Calculated properties

Task: estimate the DFT (r2SCAN) result for Sr on the Ag site in L12 Pt3Ag (substitution level 1/8).
Answer: substitution energy E_sub -0.9 eV

Q: What does hybrid DFT (HSE06) give for Mg3La3Au2In (P31m)?
A: The near-Fermi-level density of states (DOS, window half-width ≈ 0.4 eV) is 0.630 states/eV per atom.

Q: What does DFT-PBEsol give for Pb on the Ag site (12-fold site) in YAg8Al4 (C2/m, monoclinic) (substitution level 1/16)?
A: The near-Fermi-level density of states (DOS, window half-width ≈ 0.4 eV) is 0.319 states/eV per atom.

Task: estimate the DFT-PBEsol result for the (11-20) surface plane of Ir2CoZn (R3m, rhombohedral) (8.1 Å slab).
Answer: vacuum work function 4.6 eV

Task: estimate the HISS result for the (100) surface plane of Ni4Cu3Zn (I4/mmm, tetragonal) (4.0 Å slab) (remark: doubtful: it includes the strain energy of another functional's geometry).
Answer: surface energy σ 0.7 J m-2

Task: estimate the DFT (LDA) result for the (101) surface plane of Rb2PoCl6 (I4/m, tetragonal) (17.9 Å slab).
Answer: valence band maximum below the vacuum level 6.9 eV

Q: What does DFT-PBEsol give for La on the Y site in Y2Rh2In (C2/m, monoclinic) (substitution level 1/12) (remark: doubtful: it relaxed to a cell whose proportions differ from the given one's by over 8%)?
A: The substitution energy E_sub is 0.3 eV.

Q: What does r2SCAN+SOC give for the (0001) surface of BiF3 (P-3c1) (7.2 Å film)?
A: The calculated direct gap Eg,dir is 4.614 eV.

Task: estimate the DFT-PBEsol result for ordered Hf0.5Zr0.5Si0.5Ge0.5O4 (I-4m2, tetragonal) (remark: doubtful).
Answer: electron band mass 0.75 m0

Q: What does DFT (r2SCAN) give for Bi on the Mo site (site 2 of 2) in Mo3VS6Se2 (P-6m2, hexagonal) (substitution level 1/9) (remark: doubtful: the moment doesn't fit the electron count, so bands are partly filled on this k-mesh)?
A: The total magnetic moment per cell is 3.392 μB and the maximum local spin moment is 1.078 μB.

Task: estimate the hybrid DFT (HSE06) result for a neutral vanadium vacancy defect (site 1 of 2) in V4Mo5 (C2/m, monoclinic) (36-atom host supercell, V-rich regime) (remark: doubtful: it includes the strain energy of another functional's geometry).
Answer: ΔEf 4.2 eV

Q: What does hybrid DFT (HSE06) give for the (010) surface plane of Sr2SnO2S2 (C2/m, monoclinic) (3.8 Å slab)?
A: The valence band maximum below the vacuum level is 7.1 eV.

Task: estimate the DFT (r2SCAN) result for a neutral Ti vacancy defect (next to 12 Fe, 1 Pt and 3 Ti) in Ti3Fe8Pt (P3m1, trigonal) (periodic cell with 36 atoms) (remark: doubtful).
Answer: average outward relaxation of the first-neighbor shell around the defect -0.023 Å and largest host-atom relaxation distance 0.107 Å

Task: estimate the hybrid DFT (HSE06) result for a neutral Zr vacancy defect (site 1 of 2) in CaSc2Zr3N6 (P-1, triclinic) (periodic cell with 36 atoms).
Answer: near-Fermi-level density of states (DOS, window half-width ≈ 0.4 eV) 0.106 states/eV per atom

Task: estimate the HISS result for Ga on the Al site in monoclinic aluminum orthoniobate (16.7% Ga doping).
Answer: calculated largest eigenvalue gap in the neighborhood of the Fermi level 6.043 eV and calculated HOMO-LUMO gap 6.043 eV

Q: What does DFT (r2SCAN) give for TiIrGa5 (P4/mmm, tetragonal)?
A: The ΔHf is -0.4 eV/atom.